With rev-vdW-DF2//r2SCAN+rVV10, we obtain for the removal of one surface atom as NH3(g) on β-Si3N4(10-10) with 4.5 NH2 and 4.5 NH per nm², after adsorbing 6.0 HCl per nm² (1.32 nm² cell) (remark: not checked against measurements; an upper bound) a removal energy (at the easiest site found, with any ligands taken from the surface) of 1.11 eV.

With RPBE//r2SCAN+rVV10, we obtain for the removal of one surface atom as GaCl3(g) on GaN(0001), with OH on three in four of the top Ga atoms and H2O on the rest, after adsorbing 7.6 HCl per nm² (1.05 nm² cell) (remark: not checked against measurements; a rebuilt layer, which a real surface needn't reach; an upper bound; the polar slab has an unscreened field; the starting surface has a lower form) a removal energy (at the easiest site found, with any ligands taken from the surface) of 1.00 eV.

Calculations on the removal of one surface atom as SrCl2(g) on initially bare tetragonal SrTiO3(001), TiO2-ended, after replacing 7.4 O per nm² by 2 Cl each (1.21 nm² cell) with HSE06//r2SCAN+rVV10 (remark: not checked against measurements; a rebuilt layer, which a real surface needn't reach; an upper bound) yield a removal energy (at the easiest site found, with any ligands taken from the surface) of 2.41 eV.

With RPBE//r2SCAN+rVV10, we obtain for the removal of one surface atom as TiCl4(g) on TiO₂ (anatase) (001) surface, clean before treatment, with O loss of 3.1 atoms/nm² compensated by 2 Cl per lost O (1.28 nm² surface cell) (remark: not checked against measurements; a rebuilt layer, which a real surface needn't reach; an upper bound; the starting surface has a lower form) a removal energy (at the easiest site found, with any ligands taken from the surface) of 0.57 eV.